Within r²SCAN molecular dynamics, the aluminum recoil atom in AlN in P6₃mc (wurtzite structure, bonded to 4 N, 192-atom cell at 0 K) (remark: not checked against measurements) is found to have a mean Ed for any lasting damage, 6 random directions of 52.1 eV, a minimum displacement threshold energy over 12 directions tested, for any lasting defect of 19.7 eV, a mean displacement threshold energy for Frenkel pair creation, pair not necessarily involving the primary knock-on atom, averaged over 6 random recoil directions of 52.1 eV and a lowest displacement threshold energy (Frenkel pair of any atom, not necessarily the PKA) among 12 directions of 19.7 eV.